DFT results

We ran rev-vdW-DF2 on CdPbTe$_{2}$ [#187] (at 1.5 GPa) and found that its change in volume is -6.632 %.

We ran PBE on Li6In5Al [P3m1] (at 5 GPa) and found that its change in volume is -10.15 %.

We ran PBE on rhombohedral BiFeO3 [R3c] (at 5 GPa) and found that its change in volume is -4.530 %.

We ran PBE on PbSi$_{9}$ [#160] (at 4 GPa) and found that its change in volume is -4.686 %.

We ran r2SCAN on BaSrHf2O6 [Imm2] (at 10 GPa) and found that its change in volume is -5.263 %.

We ran r2SCAN on Mo$_{3}$Hf$_{3}$C$_{2}$N$_{4}$ [#164] (at 10 GPa) and found that its change in volume is -3.368 %.

We ran r2SCAN on MgAl2SnO6 [R32] (at 12 GPa) and found that its change in volume is -5.379 %.

We ran PBEsol on Cd$_{2}$SSe [#156] (at 0.5 GPa) and found that its change in volume is -0.849 %.

When InCu7O4 [R-3m] (at 4 GPa) is calculated with PBE, the change in volume is -5.576 %.

We ran PBEsol on Au$_{4}$C$_{3}$ [#166] (at 5 GPa) and found that its change in volume is -3.329 %.

When MoLaCsO$_{5}$ [#129] (at 9 GPa) is calculated with PBEsol, the change in volume is -16.31 %.

We ran PBE on TiScLa$_{2}$O$_{6}$ [#123] (at 1.5 GPa) and found that its change in volume is -0.886 %.

When MoWN [#160] (at 4.5 GPa) is calculated with PBEsol, the change in volume is -1.237 %.

When Ti$_{2}$SnSrO$_{6}$ [#123] (at 8 GPa) is calculated with PBEsol, the change in volume is -3.810 %.

We ran PBE on GaIn$_{4}$N$_{3}$As$_{2}$ [#160] (at 5 GPa) and found that its change in volume is -5.664 %.

We ran PBE on Ga2CO [P3m1] (at 5 GPa) and found that its change in volume is -3.586 %.

When Hf$_{2}$Sr$_{2}$O$_{5}$Te [#97] (at 6 GPa) is calculated with r2SCAN, the change in volume is -4.753 %.

When InCuAgNi$_{3}$ [#187] (at 10 GPa) is calculated with PBEsol, the change in volume is -5.416 %.

We ran PBEsol on TiZrSr$_{2}$O$_{6}$ [#87] (at 6 GPa) and found that its change in volume is -3.309 %.

We ran r2SCAN on Ba2SnPbO6 [P4/mmm] (at 12 GPa) and found that its change in volume is -7.107 %.

When Hf$_{2}$ZrPb$_{3}$O$_{9}$ [#123] (at 5 GPa) is calculated with LDA, the change in volume is -2.455 %.

When Cd$_{5}$S$_{4}$Se [#160] (at 4 GPa) is calculated with PBE, the change in volume is -6.418 %.

When SbTaP2I2 [P-6m2] (P = 1.5 GPa) is calculated with PBE+D3(BJ), the change in volume is -3.714 %.

We ran r2SCAN on GeSnSTe [P4/mmm] (at 4 GPa) and found that its change in volume is -6.407 %.